MS2 gives Li2ScTiRh4 (space group R-3m) (remark: doubtful: it includes the strain energy of another functional's geometry) a formation enthalpy of -0.6 eV atom⁻¹.

DFT-PBEsol predicts that SnSi3O8 (space group P1) has a formation enthalpy of -2.4 eV atom⁻¹.

DFT-r2SCAN gives In4AlNAs4 (space group Cm) a formation enthalpy of -0.3 eV atom⁻¹.

DFT-r2SCAN gives HfW2GeO8 (space group P4/mmm) (remark: doubtful: it includes the strain energy of another functional's geometry) a formation enthalpy of -2.1 eV atom⁻¹.

DFT-PBE predicts that CaPd2Ge2 (space group I4/mmm) has a formation enthalpy of -0.7 eV atom⁻¹.

PET-OMAD-S (machine-learned potential) gives ScAlN2 (space group Cm) a formation enthalpy of -1.6 eV atom⁻¹.

DFT-PBEsol gives LaYCu2Sb4 (space group P4mm) a formation enthalpy of -0.7 eV atom⁻¹.

DFT-r2SCAN predicts that Hf4TiSi5 (space group Immm) has a formation enthalpy of -0.6 eV atom⁻¹.

rev-vdW-DF2 gives HfSi5N8 (space group I-4) (remark: doubtful: it includes the strain energy of another functional's geometry) a formation enthalpy of -1.1 eV atom⁻¹.

DFT-PBE gives Al4AsSb2P (space group Pm) a formation enthalpy of -0.3 eV atom⁻¹.

PW91 gives stannite CuZn2InS4 (remark: doubtful: it includes the strain energy of another functional's geometry) a formation enthalpy of -0.7 eV atom⁻¹.

vdW-DF-cx gives Li3La (space group Fm-3m) a formation enthalpy of 0.2 eV atom⁻¹.